DFT results

When O in Al29Ga14In5N48 is calculated with HSE (32% exact exchange), the energy above the strain-free binary end members is 57 meV per cation. We ran HSE (32% exact exchange) on carbon in +2%-strained Al<sub>34</sub>Ga<sub>12</sub>In<sub>2</sub>N<sub>48</sub> and found that its energy above the strain-free binary end members is 38 meV per cation. When C in Al12Ga33In3N48 at −0.8% strain is calculated with HSE (32% exact exchange), the energy above the strain-free binary end members is 46 meV per cation. We ran HSE (32% exact exchange) on the tin defect in Al<sub>36</sub>Ga<sub>10</sub>In<sub>2</sub>N<sub>48</sub> and found that its energy above the strain-free binary end members is 31 meV per cation. When the sulfur defect in Al<sub>40</sub>Ga<sub>6</sub>In<sub>2</sub>N<sub>48</sub> is calculated with HSE (32% exact exchange), the energy above the strain-free binary end members is 30 meV per cation. We ran HSE (32% exact exchange) on C in Al26Ga22N48 and found that its energy above the strain-free binary end members is 11 meV per cation. We ran HSE (32% exact exchange) on Sn in Al38Ga10N48 and found that its energy above the strain-free binary end members is 7 meV per cation. We ran HSE (32% exact exchange) on Sn in Al40Ga6B2N48 at −1.5% strain and found that its energy above the strain-free binary end members is 103 meV per cation. When S in Al41In7N48 is calculated with HSE (32% exact exchange), the energy above the strain-free binary end members is 75 meV per cation. We ran HSE (32% exact exchange) on the germanium defect in Al<sub>12</sub>Ga<sub>36</sub>N<sub>48</sub> and found that its energy above the strain-free binary end members is 6 meV per cation. We ran HSE (32% exact exchange) on sulfur in +1%-strained Al<sub>30</sub>Ga<sub>18</sub>N<sub>48</sub> and found that its energy above the strain-free binary end members is 7 meV per cation.